Computed values

At the PBEsol level, orthorhombic yttrium orthoaluminate (YAlO3) (No. 62) shows a hole effective mass mh* harmonically averaged over directions of 1.123 mₑ. At the optB88-vdW level, trigonal In2Al4As5P (No. 156) shows a hole effective mass mh* harmonically averaged over directions of 0.218 mₑ. According to r²SCAN, monoclinic AcLaTl2Te3Se (No. 12) (+1% isotropic strain within the (001) plane) has a hole effective mass mh* harmonically averaged over directions of 0.323 mₑ, an elastic strain energy of 1.161 meV atom⁻¹ and an average in-plane stress (σxx + σyy)/2 (tensile > 0) of 0.484 GPa. According to rev-vdW-DF2, monoclinic sulphur (S) (No. 14) (-1% isotropic strain within the (010) plane) has a hole effective mass mh* harmonically averaged over directions of 1.580 mₑ, an elastic strain energy of 0.527 meV atom⁻¹ and an average in-plane stress (σxx + σyy)/2 (tensile > 0) of -0.187 GPa. At the mBJ level, rhombohedral perovskite lanthanum chromium oxide (+1.5% isotropic strain within the (10-10) plane) (remark: doubtful) shows a hole effective mass mh* harmonically averaged over directions of 4.619 mₑ. At the r2SCAN+D3(BJ) level, rhombohedral CsK2Au3Sb2 (No. 166) shows a hole effective mass mh* harmonically averaged over directions of 0.365 mₑ and a median energy of optical transitions of 2.956 eV. At the r²SCAN level, tetragonal InAlN2 (No. 115) (2 GPa) shows a hole effective mass mh* harmonically averaged over directions of 0.416 mₑ. At the PBEsol level, CuBSSe (Cc) (at 4 GPa) shows a hole effective mass mh* harmonically averaged over directions of 0.341 mₑ.